Formula & Space group & System & measured & Theory & Remark & Result \\
\hline
CuAu-type InGaP2 & - & -1% (001) biaxial strain & - & DFT-PBEsol & - & harmonic average of the effective mass of holes over crystal directions 0.162 m_e; shear modulus (VRH average) 40.28 GPa; E_Hill 103.1 GPa; elastic stiffness c11 139.7 GPa; elastic stiffness c12 33.24 GPa \\
scandium aluminum arsenide (ScAlAs2) & P3m1, no. 156 & - & - & DFT-PBEsol & doubtful & harmonic average of the effective mass of holes over crystal directions 2.088 m_e \\
GeSiC2 & P-6m2, no. 187 & -2% [1-100] uniaxial strain & - & PBE+D3 & doubtful & harmonic average of the effective mass of holes over crystal directions 0.557 m_e \\
potassium telluride (K2Te) & Fm-3m, no. 225 & - & - & DFT-PBE & doubtful & harmonic average of the effective mass of holes over crystal directions 7.946 m_e \\
magnesium titanium tin oxide (Mg2TiSnO6) & R3, no. 146 & - & - & LDA+U & - & harmonic average of the effective mass of holes over crystal directions 1.775 m_e; energy relative to the composition-weighted average of MgTiO3 and MgSnO3 in their R-3 forms 23.98 meV/atom \\
SbPS4 & I-4 & - & - & DFT-PBEsol & - & harmonic average of the effective mass of holes over crystal directions 0.530 m_e \\
lead cadmium telluride (Pb3CdTe4) & R-3m, no. 166 & - & - & DFT-PBE & - & harmonic average of the effective mass of holes over crystal directions 0.239 m_e \\
calcite-type AlBO3 & R-3c & - & - & DFT (LDA) & - & harmonic average of the effective mass of holes over crystal directions 1.267 m_e \\
rock-salt lead selenide & - & - & hole mass = 0.34 m_e (halite) & DFT-PBE & - & harmonic average of the effective mass of holes over crystal directions 0.110 m_e \\
ScAgS2 & P3m1 & - & - & SCAN & - & harmonic average of the effective mass of holes over crystal directions 0.486 m_e \\
magnesium zinc oxide (MgZnO2) & P-4m2, no. 115 & -0.8% (100) biaxial strain & - & DFT-PBE & - & harmonic average of the effective mass of holes over crystal directions 0.818 m_e; strain energy 1.164 meV/atom; average in-plane stress (tensile positive) -1.693 GPa \\
gallium aluminum nitride (GaAlN2) & R3m, no. 160 & - & - & PBE+D3(BJ) & - & harmonic average of the effective mass of holes over crystal directions 0.512 m_e \\
B2AsSb & R3m, no. 160 & 8 GPa & - & rSCAN & - & harmonic average of the effective mass of holes over crystal directions 0.218 m_e \\
rutile SnO2 & P42/mnm & at 1.5 GPa & - & DFT-PBE & - & harmonic average of the effective mass of holes over crystal directions 1.501 m_e \\
zinc-blende gallium phosphide & F-43m, no. 216 & 0.5 GPa & GaP (sphalerite, F-43m) at ambient pressure: hole mass = 0.67 m_e & RPBE & - & harmonic average of the effective mass of holes over crystal directions 0.192 m_e \\
potassium lithium telluride (KLiTe) & P4/nmm, no. 129 & 1 GPa & - & DFT-PBEsol & doubtful & harmonic average of the effective mass of holes over crystal directions 0.598 m_e \\